Simulation summary

Calculations on an O atom (bonded to 3 Ga; 2.75 Å from the defect) at interstitial H (charge +1; as a hydroxyl; nearest metals Ga at 2.4 Å, Ga at 2.7 Å, Ga at 3.1 Å, Ga at 3.3 Å and Ga at 3.3 Å) in amorphous Ga2O3 (a-Ga2O3) with LAK on r2SCAN geometries (remark: such values missed their lab check; a learned potential made the glass) yield a quadrupole coupling C_Q of ¹⁷O of 5.77 MHz.
With DFT-r2SCAN, we obtain for an O atom (bonded to 1 In, 1 Ga and 2 Zn; 2.92 Å from the defect) at an O vacancy holding two H (charge +2; as one H on metal and a hydroxyl; the missing O was bonded to 1 In, 1 Ga and 1 Zn; nearest metals Ga at 2.1 Å, Zn at 2.2 Å, In at 2.7 Å, Ga at 2.8 Å and Zn at 3.1 Å) in amorphous phase of In-Ga-Zn-O with 1:4:1 cation stoichiometry (remark: such values missed their lab check; a learned potential made the glass) a quadrupole coupling C_Q of ¹⁷O of 1.77 MHz and a field-gradient asymmetry η of 0.62.
Calculations on an O atom (bonded to 2 In, 1 Ga and 1 Zn; 3.95 Å from the defect) at an O vacancy (charge +2; the missing O was bonded to 2 In and 1 Zn; nearest metals In at 1.7 Å, In at 2.4 Å, Zn at 2.8 Å, Ga at 3.1 Å and Zn at 3.5 Å) in amorphous phase of In-Ga-Zn-O with 2:1:2 cation stoichiometry with LAK on r2SCAN geometries (remark: such values missed their lab check; a learned potential made the glass) yield a quadrupole coupling C_Q of ¹⁷O of 3.12 MHz.
With HSE06 on r2SCAN geometries, we obtain for an O atom (bonded to 1 In, 1 Ga and 1 Zn; 3.25 Å from the defect) at an O vacancy (charge 0; the missing O was bonded to 3 In and 1 Zn; nearest metals In at 1.9 Å, Zn at 1.9 Å, In at 2.1 Å, In at 3.2 Å and Zn at 3.5 Å) in amorphous phase of In-Ga-Zn-O with 3:2:1 cation stoichiometry (remark: such values missed their lab check; a learned potential made the glass; it may ionize in a larger cell) a quadrupole coupling C_Q of ¹⁷O of 3.60 MHz.
Calculations on an O atom (bonded to 1 In, 1 Ga and 1 Zn; 1.82 Å from the defect) at an O vacancy (charge +2; the missing O was bonded to 3 In and 1 Ga; nearest metals Ga at 2.0 Å, In at 2.3 Å, In at 2.4 Å, In at 2.9 Å and In at 3.5 Å) in amorphous In-Ga-Zn oxide (In:Ga:Zn = 10:1:1) with HSE06 on r2SCAN geometries (remark: such values missed their lab check; a learned potential made the glass; includes a lasting rearrangement of the glass) yield a quadrupole coupling C_Q of ¹⁷O of 4.35 MHz.
With LAK on r2SCAN geometries, we obtain for an O atom (bonded to 2 Ga and 1 Zn at 1.81 to 1.88 Å) in amorphous Ga-Zn oxide (Ga:Zn = 2:1) (defect-free, quenched sample 5) (remark: such values missed their lab check; a learned potential made the glass) a quadrupole coupling C_Q of ¹⁷O of 3.76 MHz.
With LAK on r2SCAN geometries, we obtain for an O atom (bonded to 3 Ga; 2.37 Å from the defect) at an O vacancy holding one H (charge -1; as H on metal; the missing O was bonded to 1 In and 3 Ga; nearest metals Ga at 1.4 Å, Ga at 2.0 Å, Ga at 2.3 Å, In at 3.1 Å and Ga at 3.3 Å) in amorphous In-Ga-O with In:Ga = 1:2 (remark: such values missed their lab check; a learned potential made the glass; metals trap two of the electrons, and in HSE06 such forms are almost never as stable as charge +1) a quadrupole coupling C_Q of ¹⁷O of 5.16 MHz.
With HSE06 on r2SCAN geometries, we obtain for an O atom (bonded to 1 Ga and 3 Zn; 3.77 Å from the defect) at an O vacancy (charge 0; the missing O was bonded to 4 Zn; nearest metals Zn at 1.6 Å, Zn at 1.7 Å, Zn at 1.9 Å, Zn at 2.4 Å and Zn at 3.1 Å) in amorphous Ga-Zn-O with Ga:Zn = 1:5 (remark: such values missed their lab check; a learned potential made the glass) a quadrupole coupling C_Q of ¹⁷O of -2.93 MHz.
Calculations on an O atom (bonded to 3 Ga; 2.55 Å from the defect) at interstitial H (charge -1; as H on metal; nearest metals Ga at 1.6 Å, Ga at 1.6 Å, Ga at 2.9 Å, Ga at 3.0 Å and Ga at 3.3 Å) in amorphous Ga-Zn-O with Ga:Zn = 5:1 with HSE06 on r2SCAN geometries (remark: such values missed their lab check; a learned potential made the glass; usually not the lowest form at this charge) yield a quadrupole coupling C_Q of ¹⁷O of 6.80 MHz.
Calculations on an O atom (bonded to 1 Ga and 2 Zn; 1.47 Å from the defect) at interstitial H (charge -1; as a hydroxyl; nearest metals Ga at 2.3 Å, Zn at 2.4 Å, Zn at 2.6 Å, Zn at 2.7 Å and Zn at 2.9 Å) in amorphous Ga-Zn-O with Ga:Zn = 1:1 with HSE06 on r2SCAN geometries (remark: such values missed their lab check; a learned potential made the glass; metals trap two of the electrons) yield a quadrupole coupling C_Q of ¹⁷O of -4.53 MHz.
With LAK on r2SCAN geometries, we obtain for an O atom (bonded to 3 In; to 4 In without the defect; 2.43 Å from the defect) at an O vacancy holding one H (charge +1; as H on metal; the missing O was bonded to 4 In; nearest metals In at 2.1 Å, In at 2.2 Å, In at 2.4 Å, In at 2.8 Å and Zn at 3.7 Å) in amorphous In-Zn-O with In:Zn = 2:1 (remark: such values missed their lab check; a learned potential made the glass; the structure isn't a minimum in HSE06) a quadrupole coupling C_Q of ¹⁷O of 4.68 MHz.
With LAK on r2SCAN geometries, we obtain for an O atom (bonded to 4 In; 3.69 Å from the defect) at an O vacancy holding one H (charge +1; as H on metal; the missing O was bonded to 3 In and 1 Zn; nearest metals In at 1.8 Å, In at 2.0 Å, Zn at 2.2 Å, In at 2.4 Å and In at 3.4 Å) in amorphous In-Zn-O with In:Zn = 5:1 (remark: such values missed their lab check; a learned potential made the glass; includes a lasting rearrangement of the glass) a quadrupole coupling C_Q of ¹⁷O of 2.63 MHz.
Calculations on an O atom (bonded to 2 In and 1 Ga at 1.88 to 2.24 Å) in amorphous In-Ga-O with In:Ga = 2:1 (pristine structure from quench run 6) with LAK on r2SCAN geometries (remark: such values missed their lab check; a learned potential made the glass) yield a quadrupole coupling C_Q of ¹⁷O of 4.14 MHz.
Calculations on an O atom (bonded to 2 In and 2 Ga at 1.83 to 2.39 Å) in amorphous InGaZnO4 (cooled at 3 K/ps) (defect-free, quenched sample 6) with r2SCAN with semicore states (remark: such values missed their lab check; a learned potential made the glass) yield a quadrupole coupling C_Q of ¹⁷O of -3.28 MHz.
Calculations on an O atom (bonded to 1 In, 1 Ga and 1 Zn; 3.44 Å from the defect) at an O vacancy (charge +2; the missing O was bonded to 1 Ga and 2 Zn; nearest metals Zn at 2.4 Å, Zn at 2.5 Å, Ga at 3.0 Å, Zn at 3.1 Å and Ga at 3.3 Å) in amorphous phase of In-Ga-Zn-O with 1:1:2 cation stoichiometry with DFT-r2SCAN (remark: such values missed their lab check; a learned potential made the glass) yield a quadrupole coupling C_Q of ¹⁷O of 5.98 MHz and a field-gradient asymmetry η of 0.16.
With LAK on r2SCAN geometries, we obtain for an O atom (bonded to 2 Ga and 1 Zn at 1.85 to 2.02 Å) (the higher in coupling of 2 such) in amorphous phase of In-Ga-Zn-O with 1:3:6 cation stoichiometry (pristine structure from quench run 5) (remark: such values missed their lab check; a learned potential made the glass) a quadrupole coupling C_Q of ¹⁷O of 4.90 MHz.
With r2SCAN with semicore states, we obtain for an O atom (bonded to 1 In and 2 Ga at 1.84 to 2.18 Å) in amorphous phase of In-Ga-Zn-O with 2:3:1 cation stoichiometry (pristine structure from quench run 7) (remark: such values missed their lab check; a learned potential made the glass) a quadrupole coupling C_Q of ¹⁷O of 5.80 MHz.
With HSE06 on r2SCAN geometries, we obtain for an O atom (bonded to 2 Ga and 2 Zn; 3.94 Å from the defect) at interstitial H (charge +1; as a hydroxyl; nearest metals Ga at 2.3 Å, Zn at 2.4 Å, Ga at 2.4 Å, Ga at 2.6 Å and Zn at 2.7 Å) in amorphous Ga-Zn-O with Ga:Zn = 1:2 (remark: such values missed their lab check; a learned potential made the glass) a quadrupole coupling C_Q of ¹⁷O of -2.66 MHz.
Calculations on an O atom (bonded to 3 In; 3.94 Å from the defect) at an O vacancy (charge +2; the missing O was bonded to 2 In and 1 Ga; nearest metals Ga at 2.3 Å, In at 2.5 Å, In at 2.5 Å, Ga at 2.6 Å and In at 2.9 Å) in amorphous In-Ga oxide (In:Ga = 3:1) with LAK on r2SCAN geometries (remark: such values missed their lab check; a learned potential made the glass) yield a quadrupole coupling C_Q of ¹⁷O of 2.61 MHz.
Calculations on an O atom (bonded to 2 Ga and 1 Zn at 1.83 to 2.01 Å) in amorphous phase of In-Ga-Zn-O with 1:3:2 cation stoichiometry (pristine structure from quench run 6) with r2SCAN with semicore states (remark: such values missed their lab check; a learned potential made the glass) yield a quadrupole coupling C_Q of ¹⁷O of -3.75 MHz.
Calculations on an O atom (bonded to 2 In and 2 Zn at 1.96 to 2.18 Å) in amorphous In-Zn-O with In:Zn = 1:3 (pristine structure from quench run 6) with r2SCAN with semicore states (remark: such values missed their lab check; a learned potential made the glass) yield a quadrupole coupling C_Q of ¹⁷O of 1.13 MHz.
With LAK on r2SCAN geometries, we obtain for an O atom (bonded to 2 In and 2 Ga at 1.90 to 2.62 Å) in amorphous phase of In-Ga-Zn-O with 3:1:1 cation stoichiometry (pristine structure from quench run 7) (remark: such values missed their lab check; a learned potential made the glass) a quadrupole coupling C_Q of ¹⁷O of 4.58 MHz.
Calculations on an O atom (bonded to 3 Ga; 3.84 Å from the defect) at an O vacancy (charge +2; the missing O was bonded to 1 In and 2 Ga; nearest metals Ga at 2.4 Å, Ga at 2.6 Å, In at 2.6 Å, In at 3.0 Å and Ga at 3.1 Å) in amorphous In-Ga-O with In:Ga = 1:5 with DFT-r2SCAN (remark: such values missed their lab check; a learned potential made the glass; includes a lasting rearrangement of the glass) yield a quadrupole coupling C_Q of ¹⁷O of 4.05 MHz and a field-gradient asymmetry η of 0.85.
Calculations on an O atom (of a hydroxyl; neighbours Ga at 2.09 Å (which has 4 O), In at 2.40 Å (6 O), In at 2.40 Å (6 O); H at 0.973 Å; 0.97 Å from the defect) at interstitial H (charge -1; as a hydroxyl; nearest metals Ga at 2.6 Å, In at 2.6 Å, In at 2.6 Å, Ga at 3.1 Å and In at 3.2 Å) in amorphous In-Ga-O with In:Ga = 1:1 with LAK on r2SCAN geometries (remark: such values missed their lab check; a learned potential made the glass; it may ionize in a larger cell; metals trap two of the electrons, and in HSE06 such forms are almost never as stable as charge +1; includes a lasting rearrangement of the glass) yield a quadrupole coupling C_Q of ¹⁷O of -6.51 MHz and a field-gradient asymmetry η of 0.13.
Calculations on an O atom (bonded to 3 In and 1 Zn; 2.95 Å from the defect) at interstitial H (charge -1; as a hydroxyl; nearest metals In at 2.5 Å, In at 2.6 Å, In at 2.8 Å, In at 2.9 Å and In at 3.3 Å) in amorphous In-Zn oxide (In:Zn = 1:2) with HSE06 on r2SCAN geometries (remark: such values missed their lab check; a learned potential made the glass; metals trap two of the electrons, and in HSE06 such forms are almost never as stable as charge +1; includes a lasting rearrangement of the glass) yield a quadrupole coupling C_Q of ¹⁷O of -2.25 MHz.
With LAK on r2SCAN geometries, we obtain for an O atom (bonded to 1 In and 3 Zn at 1.90 to 2.19 Å) in amorphous In-Ga-Zn oxide (In:Ga:Zn = 2:1:3) (defect-free, quenched sample 7) (remark: such values missed their lab check; a learned potential made the glass) a quadrupole coupling C_Q of ¹⁷O of -2.40 MHz.